DFT results

Within HSE12s+SOC, the (110) surface of WMoGe2Si2 (P4/mmm, no. 123) (film thickness 4.6 Å) is found to have a vacuum work function of 4.50 eV. Within r2SCAN+rVV10+SOC, Hf3Ti5C2N4 (P1, no. 1) (remark: doubtful: it includes the strain energy of another functional's geometry) is found to have a formation energy referenced to the P1 phases of Hf4CN2 and Ti4CN2 of 25.07 meV per atom. Within DFT (PBEsol), V8Al (I4/mmm, no. 139) is found to have an electronic DOS in a window of about ±0.2 eV centered on the Fermi energy of 1.350 states/eV per atom. A neutral Nb-on-Fe antisite (site 1 of 4) in Y3NbFe8 (Cm) (36-atom cell, from the pure elements) was studied in DFT (PBEsol), where its E_f equals 0.54 eV. The (11-20) surface of TlGeSbBr6 (P312, no. 149) (film thickness 14.3 Å) was studied in N12, where its valence band maximum below the vacuum level equals 6.01 eV. Within DFT (PBEsol), a substitutional In impurity at the Nb site (In_Nb) (5-fold site) in Ba2Nb5O9 (P4/mmm, no. 123) (1 of 10 replaced) is found to have a ΔE_sub of 3.01 eV. Within r2SCAN meta-GGA, the (100) surface of TiTa2Nb2 (C2/m, no. 12) (film thickness 6.7 Å) is found to have a surface energy per unit area of 2.86 J m⁻². Within DFT (PBEsol), the (100) surface of YTaAl (P4/nmm, no. 129) (film thickness 4.1 Å) is found to have a vacuum work function of 3.51 eV. Within HSE06 hybrid DFT, AgCuHgSnTe4 (I-4) is found to have a calculated width of the largest electronic gap close to EF of 0.425 eV and a calculated energy gap between occupied and unoccupied states of 0.425 eV. TaPtTe5 (Cmcm, no. 63) was studied in HSE06+D3(BJ), where its electronic DOS in a window of about ±0.4 eV centered on the Fermi energy equals 0.196 states/eV per atom. Within DFT (PBEsol), a substitutional P impurity at the N site (P_N) (next to 6 Nb) in ZrNb3N4 (P-6m2, no. 187) (1 of 16 replaced) is found to have an electronic DOS in a window of about ±0.4 eV centered on the Fermi energy of 0.293 states/eV per atom. Experimentally, bulk CdSiP2 (chalcopyrite, I-42d) has a band gap of 2.2 eV (0 K). Within HISS+SOC, the (110) surface of cadmium silicon diphosphide chalcopyrite (film thickness 10.0 Å) is found to have a calculated E_gap of 2.01 eV. A neutral O self-interstitial (O_i) in Ca6TiO8 (Fm-3m, no. 225) (30-atom supercell, elemental reference states) was studied in r2SCAN meta-GGA, where its E_f equals 0.58 eV. Within r2SCAN meta-GGA, Cd7ZnS8 (Imm2) is found to have a lattice constant a of 7.721 Å, a cell length b of 10.75 Å and a c lattice constant of 7.739 Å. Within r2SCAN meta-GGA, a substitutional S impurity at the O site (S_O) (5-fold site) in Sr2CrNbO6 (C2/m, no. 12) (1 of 18 replaced) (remark: not the ground state) is found to have a lattice constant a of 9.918 Å, a cell length b of 5.559 Å, a c lattice constant of 5.607 Å, an average distance from the impurity site to the 2 nearest atoms of 2.290 Å and a volume change per atom of 4.397 %. Within TASK, the (010) surface of SrSnS2 (Cm, no. 8) (film thickness 5.9 Å) is found to have a calculated E_gap of 2.83 eV.